Co3Al4 [R-3m], (10-11) surface, 3.4 Å film / DFT-HSE06 / D(E) averaged from about 0.2 eV below to about 0.2 eV above E_F 0.280 states/eV per atom / spin polarisation near the Fermi level 40.45 % / largest on-site spin moment 1.696 Bohr magnetons
Ni3Si4 [R-3m] / r2SCAN+rVV10 / D(E) averaged from about 0.2 eV below to about 0.2 eV above E_F 0.299 states/eV per atom
tetragonal RhAg2Zn5 [#139], (100)-oriented surface, 9.8 Å thin film / DFT-r2SCAN / D(E) averaged from about 0.2 eV below to about 0.2 eV above E_F 0.243 states/eV per atom
tetragonal Ru2CoCuAl2 [#123], (110)-oriented surface, 8.2 Å thin film / DFT-r2SCAN / D(E) averaged from about 0.2 eV below to about 0.2 eV above E_F 0.927 states/eV per atom
Sc3SiN, (100) film, slab thickness of about 9 Å, indexed in the ordered cell, Sc atoms nearest the surface replaced with Lu / DFT-HSE06 / D(E) averaged from about 0.2 eV below to about 0.2 eV above E_F 0.626 states/eV per atom
tetragonal SnTe3 [#129], (001)-oriented surface, 12.9 Å thin film / DFT-PBEsol (remark: doubtful) / D(E) averaged from about 0.2 eV below to about 0.2 eV above E_F 0.553 states/eV per atom
rhombohedral SrAg2Zn [#160], (11-20)-oriented surface, 4.5 Å thin film / MS-B86bl / D(E) averaged from about 0.2 eV below to about 0.2 eV above E_F 0.322 states/eV per atom
monoclinic ScCr2Te4 [#12], (001)-oriented surface, 12.2 Å thin film / DFT-r2SCAN / D(E) averaged from about 0.2 eV below to about 0.2 eV above E_F 0.393 states/eV per atom / spin polarisation near the Fermi level 86.45 % / largest on-site spin moment 3.777 Bohr magnetons
cubic Ba2As [#225], (110)-oriented surface, 8.2 Å thin film / DFT-r2SCAN / D(E) averaged from about 0.2 eV below to about 0.2 eV above E_F 0.920 states/eV per atom
tetragonal LaRhNiSnSb [#129], (100)-oriented surface, 8.8 Å thin film / SG4 (remark: doubtful) / D(E) averaged from about 0.2 eV below to about 0.2 eV above E_F 0.582 states/eV per atom
Ca8Mg2In [Imm2], (010) surface, 8.8 Å film / DFT-HSE06 / D(E) averaged from about 0.2 eV below to about 0.2 eV above E_F 0.686 states/eV per atom
tetragonal RhSn2 [#140], (101)-oriented surface, 6.4 Å thin film / r2SCAN+SOC / D(E) averaged from about 0.2 eV below to about 0.2 eV above E_F 0.458 states/eV per atom
tetragonal LuFe2Si2 [#139], (100)-oriented surface, 3.9 Å thin film / HSE12s / D(E) averaged from about 0.2 eV below to about 0.2 eV above E_F 0.270 states/eV per atom / spin polarisation near the Fermi level 45.37 % / largest on-site spin moment 2.816 Bohr magnetons
monoclinic PtNi2Cu3 [#8], (010)-oriented surface, 7.8 Å thin film / DFT-r2SCAN / D(E) averaged from about 0.2 eV below to about 0.2 eV above E_F 0.598 states/eV per atom / spin polarisation near the Fermi level -47.42 % / largest on-site spin moment 0.918 Bohr magnetons
rhombohedral Ir3Cu2 [#166], (10-11)-oriented surface, 9.2 Å thin film / r2SCAN+SOC / D(E) averaged from about 0.2 eV below to about 0.2 eV above E_F 0.993 states/eV per atom
hexagonal Mg6In2Ga [#189], (10-10)-oriented surface, 6.9 Å thin film / DFT-r2SCAN (remark: doubtful: the k-mesh, or the interpolation on it, may be too coarse) / D(E) averaged from about 0.2 eV below to about 0.2 eV above E_F 0.211 states/eV per atom
orthorhombic ScSi [#62], (001)-oriented surface, 5.3 Å thin film / DFT-PBEsol / D(E) averaged from about 0.2 eV below to about 0.2 eV above E_F 1.147 states/eV per atom
orthorhombic HfCoSi [#62], (010)-oriented surface, 9.5 Å thin film / vdW-DF2 / D(E) averaged from about 0.2 eV below to about 0.2 eV above E_F 0.829 states/eV per atom
monoclinic SrZn2Sn2 [#11], (010)-oriented surface, 6.8 Å thin film / DFT-r2SCAN (remark: doubtful) / D(E) averaged from about 0.2 eV below to about 0.2 eV above E_F 0.400 states/eV per atom
tetragonal Ti3TaIn2 [#123] / DFT-r2SCAN / D(E) averaged from about 0.2 eV below to about 0.2 eV above E_F 0.616 states/eV per atom
orthorhombic CaIrGaSn [#36] / r2SCAN+SOC / D(E) averaged from about 0.2 eV below to about 0.2 eV above E_F 0.439 states/eV per atom
MoCr, (110) film, about 10 Å thick / WC / D(E) averaged from about 0.2 eV below to about 0.2 eV above E_F 0.968 states/eV per atom
tetragonal Mg3Sc4Ru [#123], (110)-oriented surface, 9.1 Å thin film / DFT-r2SCAN / D(E) averaged from about 0.2 eV below to about 0.2 eV above E_F 0.990 states/eV per atom
TaIr5 [Cmmm], (010) surface, 11.6 Å film / r2SCAN+rVV10 / D(E) averaged from about 0.2 eV below to about 0.2 eV above E_F 0.870 states/eV per atom